DFT results

According to HSE06 hybrid DFT, O vacancy near the amorphous Al2O3/amorphous In3GaZn2O8 interface (1.2 Å from interface 1 in a-Al2O3, coordinated by 3 Al) (remark: one site in one model; shallow levels aren't counted; a lower structure may be missing) has a stable charge across the gap of amorphous In3GaZn2O8 of 2 e.
According to r2SCAN meta-GGA, an O vacancy near the interface of amorphous HfO2 on amorphous In3GaZn2O8 (0.4 Å into the amorphous HfO2 from interface 1, at a site bonded to 2 Hf + 1 In + 1 Zn) (remark: one site in one model; shallow levels aren't counted; includes a wider rearrangement of the stack; a lower structure may be missing) has a stable charge across the gap of amorphous In3GaZn2O8 of 2 e.